[SevenNet-l3i5 (machine-learned potential)] K2NaSbS4 (space group #121) (remark: doubtful: the cell and its end members may not have kept one structure): mixing energy relative to Na3SbS4 and K3SbS4 in the I-43m structure = -4.995 meV per atom
[SevenNet-l3i5 (machine-learned potential)] KNa2SbS4 (space group I-42m) (remark: doubtful: the cell and its end members may not have kept one structure): mixing energy relative to Na3SbS4 and K3SbS4 in the I-43m structure = -1.815 meV per atom